First-principles data

1. Al4As3Sb (I-42m, no. 121), Bi atom occupying a Sb lattice site (Bi_Sb), site fraction 1/4: DFT-HSE06 calculated largest Eg near the Fermi energy 1.700 eV, calculated energy gap between occupied and unoccupied states 1.700 eV
2. PdPt14W (P4/mmm, no. 123): DFT (LDA) density of states N(E) averaged over approximately EF ± 0.4 eV 1.231 states/eV per atom
3. Pt2Ta (010) surface (Immm, no. 71), 9.8 Å thick: DFT-PBEsol calculated band gap 0.00 eV
4. zinc(II) sulfide (Cm, no. 8), Ge atom occupying a S lattice site (Ge_S) (site 4 of 5), site fraction 1/20: DFT-PBEsol (remark: doubtful) total spin moment per cell 0.222 Bohr magnetons, maximum atom-resolved spin moment 0.048 Bohr magnetons
5. Be2SiGePSbAs2 (P1, no. 1): MACE-MPA-0 (machine-learned potential) formation enthalpy -0.13 eV atom⁻¹
6. CuCNS (P63mc), Ni substituting for Cu, 1 in 8: DFT-PBEsol substitution energy E_sub 0.43 eV
7. In3CuCa3Si2 (P31m, no. 157), neutral O interstitial (O_i), 27-atom supercell: DFT-HSE06 density of states N(E) averaged over approximately EF ± 0.4 eV 0.223 states/eV per atom
8. YAlCO (R-3m): N12 (remark: doubtful) direction-averaged optical dielectric constant 9.304, orientationally averaged refractive index in the long-wavelength limit 3.050